| crystal | case | functional | remark | result |
|---|---|---|---|---|
| reaction CH* → C* + H* on Ni-terminated δ-Ni2Si(100) (axes b < a < c) precovered with 13.4 Si per nm² | surface cell area 1.05 nm² | r²SCAN+rVV10//rev-vdW-DF2 | the same calculation in rev-vdW-DF2 missed its lab check on clean surfaces' barriers; the surface itself rearranges | reverse barrier referenced to the products adsorbed separately 1.64 eV |
| elementary step N₂O* → N₂* + O* on Mo(110) precovered with 2.3 cyclopentadienyl groups per nm² | surface cell area 1.75 nm² | RPBE//rev-vdW-DF2 | - | reverse barrier referenced to the products adsorbed separately 2.73 eV; transition-state energy relative to the gas-phase reactant -1.91 eV |